Computed values

Compound  Space group  System  Method  Remark  Substitution energy [eV]
tetragonal LaRu₂In₂B  P4/mmm, no. 123  C replacing B, on 1 of 4 sublattice sites  r²SCAN  -  0.99
cubic MoAl  Fd3̄m, no. 227  Ge replacing Al, on 1 of 16 sublattice sites  PBEsol  -  0.87
tetragonal RaFAt  P4/nmm, no. 129  Cl replacing F, on 1 of 8 sublattice sites  HSE06  -  2.38
monoclinic CaAu₈Al₄  C2/m, no. 12  Si replacing Al, on 1 of 8 sublattice sites  r²SCAN  -  1.30
tetragonal La₂Au₄CuGa₃  P4̄m2, no. 115  Cd replacing Au (site 2 of 3), on 1 of 16 sublattice sites  HSE06  -  0.53
monoclinic Ru₂O₅  C2/c, no. 15  C replacing O (site 3 of 3), on 1 of 20 sublattice sites  mBEEF  doubtful: it includes the strain energy of another functional's geometry  4.60
monoclinic Hg₃STe₂  C2, no. 5  I replacing Te, on 1 of 8 sublattice sites  r²SCAN  -  0.32
orthorhombic WMoSSe₃  Pmm2, no. 25  P replacing S, on 1 of 8 sublattice sites  rVV10  -  1.61
orthorhombic Sc₂AlN₃  Pmmn, no. 59  In replacing Sc (site 2 of 2), on 1 of 16 sublattice sites  PBEsol  -  4.86
hexagonal SrNi₂Ga₉  P6/mmm, no. 191  Cd replacing Ga (2-fold site), on 1 of 18 sublattice sites  PET-OMAD-S (machine-learned potential)  doubtful: the cell's symmetry or starting geometry may have kept it from a lower structure  0.54
trigonal Mo₃ReS₄Se₄  P3m1, no. 156  Te replacing Se (site 3 of 4), on 1 of 12 sublattice sites  HSE06+D3(BJ)  -  0.81
SC16 GaAs  Pa-3  P substituting for Ga, 1 in 16  r2SCAN+D3(BJ)  -  1.58
monoclinic LaZrTaN₃  P2₁/m, no. 11  P replacing N (4-fold site), on 1 of 12 sublattice sites  r2SCAN+SOC  doubtful: it includes the strain energy of another functional's geometry  2.43
trigonal ordered ZnSe₀.₅Te₀.₅  P3m1, no. 156  Cl replacing Te (site 3 of 4), on 1 of 12 sublattice sites  PBEsol  doubtful  0.46
TaSe₂  -  Sb replacing Ta in a sheet, on 1 of 12 sublattice sites  r²SCAN  -  2.77
tetragonal V₂Al₃  P4/m, no. 83  Cd replacing Al (next to 6 Al and 6 V), on 1 of 18 sublattice sites  HSE06  -  1.23
triclinic Sn₃Ge₃Se₂Te₄  P1, no. 1  Ga replacing Ge (site 3 of 3), on 1 of 6 sublattice sites  r2SCAN+rVV10  -  -0.29
Sn5Ge7  P3m1  Bi substituting for Ge (site 1 of 7), 1 in 21  r²SCAN  -  0.48
Ge2N2O  Cm  Li substituting for Ge, 1 in 12  r²SCAN  -  5.16
cubic MgO₂  Pa3̄, no. 205  Au replacing Mg, on 1 of 16 sublattice sites  r²SCAN  -  8.18
kesterite Cu₂ZnGeTe₄  -  Re replacing Cu (site 2 of 2), on 1 of 8 sublattice sites  r2SCAN+SOC  doubtful: it includes the strain energy of another functional's geometry  3.18
YRuCo2Ga4  R-3m  Zn substituting for Ga (13-fold site), 1 in 16  PBEsol  -  0.67
cubic MgYAu₂  Fm3̄m, no. 225  In replacing Mg, on 1 of 8 sublattice sites  r2SCAN+SOC  -  0.09
Sc5AgSe8  I-4m2  Zr substituting for Sc (4-fold site), 1 in 10  PBEsol  -  1.57
trigonal CaInAlF₆  P312, no. 149  La replacing Ca, on 1 of 6 sublattice sites  WC  doubtful: it includes the strain energy of another functional's geometry  1.80
monoclinic CoNi₇Si₂Ge₂  Pm, no. 6  Al replacing Si (next to 10 Ni), on 1 of 4 sublattice sites  PBEsol  -  0.22
hexagonal LaCo₂  P6/mmm, no. 191  Ce replacing La, on 1 of 8 sublattice sites  optPBE-vdW  doubtful: it includes the strain energy of another functional's geometry  0.05
marcasite-type RuN₂  -  Ni replacing Ru, on 1 of 8 sublattice sites  r²SCAN  -  0.08
In3Ga5Sb8  P-4m2  Cd substituting for In (site 2 of 2), 1 in 6  r²SCAN  doubtful  0.44
tetragonal Ga₂SbBi  P4̄m2, no. 115  Ge replacing Bi, on 1 of 8 sublattice sites  PET-OMAD-S (machine-learned potential)  -  0.00
Sr2PtPd3Si4  C222  Ni substituting for Pd (4-fold site), 1 in 9  PBEsol  -  0.51
UNi4Zn  F-43m  Li substituting for Zn, 1 in 4  HSE06  -  0.64